gaseous GeCl(PH3), name: chloro(phosphine)germanium by ωB97M-V//ωB97X-D3(BJ) (remark: not checked against measurements; a ground state's spin is unsure) -> adiabatic electron affinity (AEA) with the anion as a loose complex of fragments 0.93 eV
gaseous OH, name: hydroxyl radical by ωB97M-V//ωB97X-D3(BJ) -> EA_ad 1.70 eV